When TiTaO3 (Pmn21) is calculated with r2SCAN+U, the total magnetic moment per atom is 0.00 μB/atom.
We ran r²SCAN on MoC (Amm2) and found that its total magnetic moment per atom is 0.00 μB/atom.
When ScIn3O6 (Ibca) is calculated with r²SCAN, the total magnetic moment per atom is 0.00 μB/atom.
When Mo4Ir5Ge (Pmc21) is calculated with r²SCAN, the total magnetic moment per atom is 0.00 μB/atom.
We ran HSE on GeTcO4 (Cmmm) and found that its total magnetic moment per atom is 0.00 μB/atom.
We ran r²SCAN on Ba2OsC2 (P63/m) (remark: the magnetic order is undecided) and found that its total magnetic moment per atom is 0.13 μB/atom.
We ran r²SCAN on Li3Mn8Al5 (I4/mmm) (remark: the magnetic order is undecided) and found that its total magnetic moment per atom is 0.00 μB/atom.
When CsRbO (R-3m) is calculated with r²SCAN, the total magnetic moment per atom is 0.00 μB/atom.
We ran r²SCAN on La5Rh3Se2 (R-3m) and found that its total magnetic moment per atom is 0.00 μB/atom.
We ran r2SCAN+rVV10 on Sb3Te5 (P-3m1) and found that its total magnetic moment per atom is 0.00 μB/atom.
We ran r2SCAN+rVV10 on Cu3AsP (R-3m) and found that its total magnetic moment per atom is 0.00 μB/atom.
We ran r²SCAN on K3Ta2TcO8F (Cmcm) and found that its total magnetic moment per atom is 0.00 μB/atom.